According to hybrid DFT (HSE06), PtCo5Al6 in Cmmm has an average DOS within approximately ±0.4 eV of the Fermi level of 0.296 states/eV per atom, a spin polarization P close to the Fermi level of -5.71 % and a maximum site-projected spin moment of 1.153 μ_B.
According to DFT (r2SCAN), Pb substituting for Sn in U2Ru2Sn in P4/mbm (1 in 6) has a ΔE_sub of 0.7 eV.
According to PBEsol+DMFT, FeCo4Pt in P6/mmm has a maximum long-time d-shell magnetic moment in the paramagnetic phase of 2.253 μ_B and a max. d-shell μ_inst of 2.614 μ_B.
At the DFT-PBEsol level, Nb4WSi3 in I4/mcm shows an E_form of -0.7 eV per atom.
According to r2SCAN+D3(BJ)-ATM, HgAlSCl(11-20) in P3m1 (3.6 Å film) has a surface energy γ of 0.3 J m-2.
At the DFT-PBEsol level, AuIn4Sb(11-20) in R-3m (4.6 Å film) (remark: doubtful) shows an average DOS within approximately ±0.2 eV of the Fermi level of 0.419 states/eV per atom.
According to PBEsol+D3(BJ), the neutral point defect Sb_{P} (site 3 of 3) in Al2B2P3Sb in R3m (32-atom cell, from the pure elements) (remark: doubtful: it includes the strain energy of another functional's geometry) has a formation enthalpy of 0.2 eV.
At the BLYP level, the point defect Li_{Au} in Nb3Au2 in I4/mmm (1 in 10) (remark: doubtful: it includes the strain energy of another functional's geometry) shows a ΔE_sub of -0.1 eV.